With HISS, we obtain for a nitrogen substitutional on oxygen (N_O) (site 3 of 3) in orthorhombic Sc2LuLaO6 [Imm2] (1 of 18 replaced) a theoretical ε(lowest unoccupied) − ε(highest occupied) of 3.100 eV, a net magnetic moment of the simulation cell (spin only) of 1 μ_B and a highest spin moment of any atom of 0.750 μ_B. Calculations on a cadmium substitutional on zinc (Cd_Zn) (next to 4 Se) in trigonal Zn2Hg4Se3Te3 [P3m1] (1 of 6 replaced) with sX-LDA yield a theoretical ε(lowest unoccupied) − ε(highest occupied) of 0.000 eV. With DFT-PBEsol, we obtain for orthorhombic ZnCdO2 [Cmmm] a theoretical ε(lowest unoccupied) − ε(highest occupied) of 0.000 eV. With mBEEF, we obtain for a tin substitutional on iron (Sn_Fe) in monoclinic FeRb3O3 [C2/m] (1 of 6 replaced) a theoretical ε(lowest unoccupied) − ε(highest occupied) of 0.883 eV. With DFT-HSE06, we obtain for a neutral Bi interstitial in La5Rh2Bi [Fmmm] (32-atom cell) a theoretical ε(lowest unoccupied) − ε(highest occupied) of 0.000 eV. Calculations on chalcopyrite copper indium selenide [I-42d] with DFT (LDA) yield a theoretical ε(lowest unoccupied) − ε(highest occupied) of 0.023 eV. Calculations on a neutral As-on-Ga antisite (site 1 of 5) in Ga5AlAs2Sb4 [Pmm2] (24-atom cell) with WC yield a theoretical ε(lowest unoccupied) − ε(highest occupied) of 0.000 eV. With DD-r2SCANH, we obtain for a neutral phosphorus vacancy (V_P) (site 2 of 3) in tetragonal Al5GaP6 [P-4m2] (calculated in a cell of 48 atoms) a theoretical ε(lowest unoccupied) − ε(highest occupied) of 0.000 eV and a highest spin moment of any atom of 0.074 μ_B. Calculations on a neutral arsenic vacancy (V_As) (site 1 of 7) in rhombohedral AlGa5InAs7 [R3m] (calculated in a cell of 42 atoms) with GAM yield a theoretical ε(lowest unoccupied) − ε(highest occupied) of 0.000 eV. With r2SCAN+D3(BJ)-ATM, we obtain for a cesium substitutional on barium (Cs_Ba) in cubic barium silicide [P4332] (1 of 16 replaced) a theoretical ε(lowest unoccupied) − ε(highest occupied) of 0.000 eV. With DFT-HSE06, we obtain for monoclinic AlGa6As4Sb3 [Cm] a theoretical ε(lowest unoccupied) − ε(highest occupied) of 0.152 eV. With r2SCANh, we obtain for a tellurium substitutional on iodine (Te_I) in hexagonal CaSrNI [P63mc] (1 of 8 replaced) a theoretical ε(lowest unoccupied) − ε(highest occupied) of 0.000 eV.